First-principles data

compound, symmetry, case, functional, third-order force as a percentage of the second-order force for classical thermal displacements, Γ_4ph as a percentage of Γ_total for heat-carrying phonons, percent of lattice heat conduction due to interband phonon tunneling
N2 O3 Ti3, Cmc2_1, at 600 K, r2SCAN meta-GGA, 19, 14, 25
Ca1 O6 Sc2 Ti1, R3, at 600 K, r2SCAN meta-GGA, 20, 8, 24
LiSrAlF6, P-31c, at 300 K, r2SCAN meta-GGA, 17, 12, 21
Ga1 Si1 Te1, R-3m, at 600 K, r²SCAN+rVV10, 23, 26, 1